DFT results

PbAu2BaTe4 (#23) was studied in DFT (r2SCAN), where its enthalpy of formation equals -0.59 eV per atom. MoTa2CO2 (#6) (using the Ta2MoCN2 cell parameters) was studied in hybrid DFT (HSE06), where its calculated band gap equals 0.00 eV. Within hybrid DFT (HSE06), ordered CdSe0.8Te0.2 (#160) is found to have a mean atomic volume of 30.2 Å³/atom. Within DFT (r2SCAN), RbNa2Bi (Fm-3m) is found to have a mean atomic volume of 32.1 Å³/atom. CuNiC4N4 (#63) was studied in r2SCAN+rVV10 (remark: doubtful), where its electron band mass equals 1.65 m₀. La2AsTe (#166) (-1% biaxial strain parallel to (11-20)) was studied in hybrid DFT (HSE06), where its calculated band gap equals 0.00 eV. MgBaTe2 (#63) was studied in hybrid DFT (HSE06), where its lowest q = 0 optical phonon frequency ν_opt (minus sign if imaginary) equals -36.51 cm^-1. Within PET-OMAD-S (machine-learned potential), Al3CoPt2 (#123) (uniaxial strain ∥ [110]: +1.5%) is found to have a mean atomic volume of 13.3 Å³/atom. Within MS2, PtN2O2 (#166) is found to have a harmonic mean of the directional hole effective masses of 3.817 m₀. Ca2Co3Cu (R-3m) (on the lattice of Ca2Co3Au) was studied in MACE-MPA-0 (machine-learned potential) (remark: without LO-TO splitting), where its highest Γ-point phonon frequency equals 189 cm^-1. Within DFT (r2SCAN), Zr3LaN4 (#65) is found to have a mean atomic volume of 13.4 Å³/atom. InLa2SbTe6 (#8) was studied in r2SCAN+D3(BJ) (remark: without LO-TO splitting), where its highest Γ-point phonon frequency equals 172 cm^-1. Na8Se3O (#221) was studied in DFT (LDA), where its modulus of rigidity (Hill average) equals 16.66 GPa, its Young's modulus E in the Hill approximation equals 42.64 GPa, its highest Γ-point phonon frequency of the simulation cell equals 264.9 cm^-1, its Poisson's ratio from the Hill-averaged bulk and shear moduli equals 0.280, its longitudinal acoustic velocity (polycrystalline average) equals 4.397 km/s and its transverse elastic wave velocity in the polycrystal equals 2.432 km/s. Within PET-OMAD-S (machine-learned potential), Pt2YMg (#225) is found to have a mean atomic volume of 18.3 Å³/atom. Within DFT (PBEsol), MgCs2I3Cl (#71) is found to have a calculated band gap of 3.20 eV. half-Heusler BiPdDy was studied in DFT (PBEsol) (remark: not the ground state; without LO-TO splitting), where its highest Γ-point phonon frequency equals 136 cm^-1.